r²SCAN predicts that the (0 0 1) facet of SnCu2In2 (C2/c, No. 15) (5.7 Å thin film) has a vacuum work function of 4.37 eV.